Calculated properties

TaNbP$_2$ (space group P$\bar{6}$m2, hexagonal), biaxial ε$_∥$ = +0.75%, (0001) plane by PBEsol -> strain perpendicular to the (0001) plane -0.557 %